Computed values

Calculations on a (110) slab of tetragonal AlWTi$_{2}$ in P4/mmm (film thickness 11.4 Å) with rMS-RPBEl yield a density of states within about 0.2 eV of the Fermi level of 0.885 states/eV per atom.